HSEsol predicts that a 2D sheet of Bi₂SeTe₂ (remark: doubtful) has a CBM depth below vacuum of 4.9 eV.

HSE06@PBE predicts that a 2D sheet of PtS₂ (bilayer, one layer rotated by 180°, S directly above S) has a CBM depth below vacuum of 4.5 eV.

PBE+SOC gives a sheet of GeSe (two layers, turned 180°, Ge over a hollow) (remark: doubtful) a CBM depth below vacuum of 4.3 eV.

PBE+D3(BJ) predicts that a 2D sheet of PtSSe (double layer, interlayer rotation 180°, Se at the S top site) (remark: doubtful) has a CBM depth below vacuum of 5.4 eV.

PBEsol gives a 2D sheet of MoTe₂ (bilayer, 0° twist, Te atop Te) a CBM depth below vacuum of 3.8 eV.

PBE+D3(BJ) gives a 2D sheet of Sb₂Se₂Te (bilayer, one layer rotated by 180°, Se directly above Se) a CBM depth below vacuum of 4.6 eV.

PBE+D3(BJ) predicts that a 2D sheet of MoS₂ (bilayer, 0° twist, S atop Mo) (remark: doubtful) has a CBM depth below vacuum of 4.2 eV.

r2SCAN+D3(BJ) predicts that a 2D sheet of PbI₂ (bilayer, 0° twist, I atop I) has a CBM depth below vacuum of 3.7 eV.